{"compound": "antiperovskite Lu3InN", "space_group": "Pm-3m, no. 221", "system": "spin-orbit: if heavy", "method": "Ziman's formula (on r²SCAN's electron-phonon coupling, with PBEsol's spin-orbit correction)", "d ln ρe-ph/dT at room temperature (r2SCAN, SOC-corrected where applicable) [% per K]": 0.377}
{"compound": "Sc3As2Te", "space_group": "P6_3/mmc, no. 194", "system": "spin-orbit: if heavy", "method": "Ziman's formula (on r²SCAN's electron-phonon coupling, with PBEsol's spin-orbit correction)", "d ln ρe-ph/dT at room temperature (r2SCAN, SOC-corrected where applicable) [% per K]": 0.383}
{"compound": "Lu2HfN3", "space_group": "P-3m1, no. 164", "system": "spin-orbit: if heavy", "method": "Ziman's formula (on r²SCAN's electron-phonon coupling, with PBEsol's spin-orbit correction)", "d ln ρe-ph/dT at room temperature (r2SCAN, SOC-corrected where applicable) [% per K]": 0.458}
{"compound": "Sc3BiSb2", "space_group": "P-3m1, no. 164", "system": "spin-orbit: if heavy", "method": "Ziman's formula (on r²SCAN's electron-phonon coupling, with PBEsol's spin-orbit correction)", "d ln ρe-ph/dT at room temperature (r2SCAN, SOC-corrected where applicable) [% per K]": 0.368}
{"compound": "In2BiTe", "space_group": "P4/mmm, no. 123", "system": "spin-orbit: if heavy", "method": "Ziman's formula (on r²SCAN's electron-phonon coupling, with PBEsol's spin-orbit correction)", "d ln ρe-ph/dT at room temperature (r2SCAN, SOC-corrected where applicable) [% per K]": 0.340}
{"compound": "MgIr8Al7", "space_group": "Pm-3m, no. 221", "system": "spin-orbit: if heavy", "method": "Ziman's formula (on r²SCAN's electron-phonon coupling, with PBEsol's spin-orbit correction)", "d ln ρe-ph/dT at room temperature (r2SCAN, SOC-corrected where applicable) [% per K]": 0.405}
{"compound": "TaSn2", "space_group": "P6_222, no. 180", "system": "spin-orbit: if heavy", "method": "Ziman's formula (on r²SCAN's electron-phonon coupling, with PBEsol's spin-orbit correction)", "d ln ρe-ph/dT at room temperature (r2SCAN, SOC-corrected where applicable) [% per K]": 0.349}
{"compound": "Pt6AsTe3", "space_group": "R3m", "system": "spin-orbit: if heavy", "method": "Ziman's formula (on r²SCAN's electron-phonon coupling, with PBEsol's spin-orbit correction)", "d ln ρe-ph/dT at room temperature (r2SCAN, SOC-corrected where applicable) [% per K]": 0.347}